Calculated properties

Q: What does r2SCAN give for a neutral As antisite on the Ga site in InGaNAs (space group #160) (28-atom supercell)?
A: The density of electronic states g(E) within roughly 0.4 eV on either side of the Fermi level is 0.143 states/eV per atom.

Task: estimate the optB88-vdW result for a neutral Ti-site vacancy (site 1 of 3) in HfZr2Ti3N6 (space group #1) (36-atom supercell).
Answer: density of electronic states g(E) within roughly 0.4 eV on either side of the Fermi level 0.343 states/eV per atom

Q: What does PBE give for PtNiSi2 (space group #31)?
A: The density of electronic states g(E) within roughly 0.4 eV on either side of the Fermi level is 0.299 states/eV per atom.

Q: What does PBEsol give for a (11-20) slab of chromium monoselenide (CrSe) (space group #194) (d_slab = 5.5 Å) (remark: not the ground state)?
A: The density of electronic states g(E) within roughly 0.4 eV on either side of the Fermi level is 0.608 states/eV per atom, the spin polarisation in the vicinity of the Fermi level is 28.93 % and the largest on-site spin moment is 3.217 Bohr magnetons.

Q: What does AM05 give for a neutral Co antisite on the B site in YCo3B2 (space group #191) (36-atom supercell)?
A: The density of electronic states g(E) within roughly 0.4 eV on either side of the Fermi level is 0.720 states/eV per atom, the spin polarisation in the vicinity of the Fermi level is -12.71 %, the total magnetic moment per cell is 2.474 Bohr magnetons and the largest on-site spin moment is 1.329 Bohr magnetons.

Q: What does PBE give for a neutral H interstitial in gold (Au) (27-atom supercell) (remark: doubtful)?
A: The density of electronic states g(E) within roughly 0.4 eV on either side of the Fermi level is 0.298 states/eV per atom.

Q: What does LDA give for MnFe3Co2Ni10 (space group #25) (far configuration)?
A: The density of electronic states g(E) within roughly 0.4 eV on either side of the Fermi level is 1.059 states/eV per atom, the spin polarisation in the vicinity of the Fermi level is -24.85 %, the total magnetic moment per cell is 19.48 Bohr magnetons and the largest on-site spin moment is 2.734 Bohr magnetons.

Q: What does PBEsol give for a Sb-on-Si substitution (site 2 of 2) in SnSiGe2 (space group #160) (1/8 substitution)?
A: The density of electronic states g(E) within roughly 0.4 eV on either side of the Fermi level is 0.143 states/eV per atom.

Task: estimate the PBEsol result for HfZr2TaO8 (space group I-42m) (remark: doubtful).
Answer: density of electronic states g(E) within roughly 0.4 eV on either side of the Fermi level 0.370 states/eV per atom

Q: What does PBEsol give for a neutral Nb-site vacancy in VNbC2 (space group #187) (36-atom supercell)?
A: The density of electronic states g(E) within roughly 0.4 eV on either side of the Fermi level is 0.681 states/eV per atom and the largest on-site spin moment is 0.007 Bohr magnetons.

Task: estimate the PBEsol result for a neutral C interstitial in Ni2CuInSb (space group #156) (30-atom supercell).
Answer: density of electronic states g(E) within roughly 0.4 eV on either side of the Fermi level 0.354 states/eV per atom

Task: estimate the r2SCAN+rVV10 result for Sr3TaNb2O9 (space group P-3m1).
Answer: density of electronic states g(E) within roughly 0.4 eV on either side of the Fermi level 0.228 states/eV per atom and mixing energy relative to SrTaO3 and SrNbO3 in the Pm-3m structure -8.388 meV per atom

Q: What does PBEsol give for TaNbS8 (space group #89) (remark: doubtful)?
A: The density of electronic states g(E) within roughly 0.4 eV on either side of the Fermi level is 0.237 states/eV per atom.

Q: What does AM05 give for a Bi-on-Ta substitution (site 2 of 2) in Ta3WN4 (space group #187) (1/12 substitution)?
A: The density of electronic states g(E) within roughly 0.4 eV on either side of the Fermi level is 0.249 states/eV per atom.

Q: What does PBEsol give for ReCoB (space group #62)?
A: The density of electronic states g(E) within roughly 0.4 eV on either side of the Fermi level is 0.677 states/eV per atom.

Task: estimate the PBE result for an As-on-Si substitution (site 1 of 2) in tr6-calcium disilicide (1/16 substitution).
Answer: density of electronic states g(E) within roughly 0.4 eV on either side of the Fermi level 0.219 states/eV per atom

Task: estimate the PBEsol result for an Al-on-Ge substitution (next to 6 Ag and 3 Sc) in ScAgGe (space group #157) (1/18 substitution).
Answer: density of electronic states g(E) within roughly 0.4 eV on either side of the Fermi level 0.275 states/eV per atom

Task: estimate the PBE result for RuRhAl (space group #107).
Answer: density of electronic states g(E) within roughly 0.4 eV on either side of the Fermi level 1.236 states/eV per atom

Task: estimate the r2SCAN result for a neutral vanadium antisite on the Nb site in VTaNbC3 (space group #156) (24-atom supercell).
Answer: density of electronic states g(E) within roughly 0.4 eV on either side of the Fermi level 0.412 states/eV per atom

Task: estimate the r2SCAN result for Co3NiSi8 (space group #139).
Answer: density of electronic states g(E) within roughly 0.4 eV on either side of the Fermi level 0.238 states/eV per atom

Task: estimate the rev-vdW-DF2 result for a neutral H interstitial in TaNbCN (space group #25) (32-atom supercell).
Answer: density of electronic states g(E) within roughly 0.4 eV on either side of the Fermi level 0.455 states/eV per atom

Q: What does r2SCAN+SOC give for ditantalum silicide (Ta2Si) (space group #140)?
A: The density of electronic states g(E) within roughly 0.4 eV on either side of the Fermi level is 0.484 states/eV per atom.

Q: What does PBE give for Cr5Te5S3 (space group #8)?
A: The density of electronic states g(E) within roughly 0.4 eV on either side of the Fermi level is 0.364 states/eV per atom, the spin polarisation in the vicinity of the Fermi level is 67.19 % and the largest on-site spin moment is 2.960 Bohr magnetons.

Q: What does AM05 give for TiZrCN (space group R3m)?
A: The density of electronic states g(E) within roughly 0.4 eV on either side of the Fermi level is 0.303 states/eV per atom.